formula; functional; remark; log₁₀ of the unimolecular rate constant k_uni (s⁻¹) at 300 °C in 100 Pa of N2
the gas-phase reaction PtO2 → Pt + O2; transition-state theory on r2SCAN-D4//PBE0-D3(BJ) with Lindemann falloff; the same calculation in ωB97M-V missed its lab check on main-group rates; -25.1